DFT results

Compound  Symmetry  Functional  Shear sound speed (polycrystalline) [km s⁻¹]  θ_D from elastic constants [K]
AlRhF₆  R3̄, No. 148  PET-OMAD-S (machine-learned potential)  3.168  461.5
Ba₂TiOS₃  Immm, No. 71  HSE06  2.816  331.8
Sc₆Ir₃CuAg₂  Immm, No. 71  PET-OMat-S (machine-learned potential)  2.214  283.1
Hf2SnGeO8  C222  SevenNet-0+D3(BJ) (machine-learned potential)  2.594  368.0
ordered Mg₀.₂₅Cd₀.₂₅Zn₀.₅Te₀.₅S₀.₅  P2, No. 3  PET-OMAD-S (machine-learned potential)  2.026  229.2
Gd₃RbK₂S₆  C2/m, No. 12  HSE06  2.565  281.6
ordered MgSi₀.₅Ge₀.₅Sb₂  I4̄, No. 82  SevenNet-l3i5 (machine-learned potential)  1.744  183.9
CuNbGe  I4/mmm  PBEsol  3.166  431.3
ordered Mg₀.₄Cd₀.₄Zn₀.₂Se  Imm2, No. 44  PBEsol  1.900  214.5
VWCuPt  Pmmm, No. 47  HSE06  2.362  329.5
ordered In₀.₂Al₀.₈Sb₀.₂As₀.₈  R3m, No. 160  PBEsol  2.818  319.1
WPt2Cu  Pmmm  HSE06  2.493  341.4